DFT results

formula, symmetry, system, theory, remark, result
SrCu2O4, #88, -, r²SCAN, -, formation energy -1.47 eV/atom
tetragonal chalcocite (Cu2S), -, Cr_Cu, HSE, further charges may be stable, (1+/0) donor level above the valence band 0.64 eV; donor ionization energy (1+/0) 1.09 eV
Rb2NaAl6F21, #5, "Mg_Al, 4c (0.19, 0.72, 0.31)", r²SCAN with HSE06 band edges, "further charges may be stable; By its imaginary polar vibration the perfect crystal would distort at 0 K, and these numbers are for the undistorted form", no. of unpaired e⁻ (charge 0) 1; no. of unpaired e⁻ (charge -1) 0.00
Al2Si2O7, #15, Si_i, HSE, -, (1-/2-) double acceptor level above the valence band 5.76 eV; (1-/2-) double acceptor level below the conduction band 1.42 eV
HfTaCr4, #216, "(111)-oriented surface, Hf termination above Cr", r²SCAN, -, work function 3.45 eV
monoclinic GaTe, #12, "Vac_Te^{×}, Wyckoff position 4i (0.34, 0, 0.32), Te-rich limit", r²SCAN+rVV10, -, formation energy before relaxation 3.27 eV; net magnetic moment change Δμ 0.0 μB
Hf2ON2, #139, "(112)-oriented surface, Hf termination above ON2", r²SCAN, -, E_CBM − ESS (lowest unoccupied surface state) 1.12 eV; azimuthally averaged tensile surface stress -0.5 N/m
Cr3Si-type Mo3Sn, -, "(100)-oriented surface, half a layer of Mo termination above Mo2Sn", r²SCAN, -, "Mo surface-atom displacement along the outward normal, referenced to the slab center -0.35 Å"
Pd(SeO3)2, #14, "(010)-oriented surface, O termination above O, Se, O and Pd, from the bulk band edges", r²SCAN, -, VBM depth below vacuum 9.35 eV
tungstenite (WS2), #194, Cl_S-Vac_S associate, r²SCAN, -, "E_rel (lowest found at r = 4.44 Å, q = +1, zero at the nearest pair) 0.11 eV; E_rel (lowest found at r = 4.74 Å, q = +1, zero at the nearest pair) 0.05 eV"
chalcopyrite InGaP2, I-42d, Ga vacancy, r²SCAN with HSE06 band edges, -, no. of unpaired e⁻ (charge +3) 0.00; no. of unpaired e⁻ (charge +1) 0.00; no. of unpaired e⁻ (charge -1) 0.00; no. of unpaired e⁻ (charge -2) 1; no. of unpaired e⁻ (charge -3) 0.00
ZnInGaSe4, #82, "(110)-oriented surface, half a layer of InSe2 termination above Se", r²SCAN+rVV10, -, mean surface energy γ 0.69 J/m^2; energy of occupied surface states above the valence band maximum 0.59 eV; average isotropic surface stress (positive = tensile) 0.1 N/m